DFT results

Hf2WTiO8 [Imm2]
functional: PBEsol
cell volume per atom: 11.7 Å³ per atom

HfSnSe2Te2 [C2/m], (010) face, 7.7 Å film
functional: HSE06
theoretical energy band gap: 0.28 eV

AuCd2GaO4 [Aem2]
functional: SCAN+rVV10
density of states within about 0.4 eV of the Fermi energy: 0.236 states/eV per atom

HfWZn4 [F-43m], neutral zinc antisite on the tungsten site (Zn_{W}), 24-atom cell
functional: WC
density of states within about 0.4 eV of the Fermi energy: 0.449 states/eV per atom

B4PAsSb2 [R3m], (11-20) face, 5.2 Å film
functional: vdW-DF2
E_vac − EF: 5.45 eV

Hf2Ti2C3N [R-3m], neutral hafnium vacancy (V_{Hf}), 32-atom cell, from the pure elements
functional: PBEsol
defect formation enthalpy ΔHf: 8.76 eV

Zr2IrP [P-1], zirconium-site niobium (Nb_{Zr}) (next to 3 Ir and 4 P), 1 in 16
functional: HSE06
density of states within about 0.4 eV of the Fermi energy: 0.474 states/eV per atom

SrVSi2O7 [Cmcm], oxygen-site nitrogen (N_{O}) (site 4 of 4), 1 in 28
functional: PBEsol
substitution energy E_sub: 3.20 eV

Bi3PS3 [P2_1/m], (010) face, 6.1 Å film
functional: HSE06
remark: doubtful: it includes the strain energy of another functional's geometry
γ_surf: 0.59 J/m²

IrRhNi2 [P4mm], nickel-site copper (Cu_{Ni}) (next to 4 Ir and 8 Ni), 1 in 16
functional: MACE-MPA-0 (machine-learned potential)
substitution energy E_sub: 0.15 eV

RaGa2Br6, freestanding sheet
functional: MS1
ionization potential (IP): 7.00 eV

spinel ZnGa2O4 [Fd-3m], zinc-site titanium (Ti_{Zn}), 1 in 4
functional: r2SCAN
remark: doubtful: the moment doesn't fit the electron count, so bands are partly filled on this k-mesh
total magnetization of the cell: 1.708 Bohr magnetons
maximum atom-resolved spin moment: 1.246 Bohr magnetons